First-principles data

| Compound | Case | Theory | Remark | Relaxation volume for q = +1, E_F at the VBM [Å^3] | Relaxation volume of the defect with charge +1, electron chemical potential at the CBM [Å^3] |
|---|---|---|---|---|---|
| rhombohedral lanthanum aluminate | Mn substitutional on Al (Mn_Al), in its lowest form at each charge | HSE06 | rough, as the host's stress is far from linear; not checked against measurements | 0.9 | -0.6 |